DFT results

MACE-MPA-0 (machine-learned potential) gives YCo2Ge2 (P4/nmm) a cell volume per atom of 16 Å³/atom. BLYP predicts that the (001) surface of Rb2CoF4 (I4/mmm) (13.7 Å film) has an average DOS within approximately ±0.2 eV of the Fermi level of 0.798 states/eV per atom, a DOS spin polarization near E$_F$ of -100 % and a highest spin magnetic moment among all atomic sites of 2.638 μB.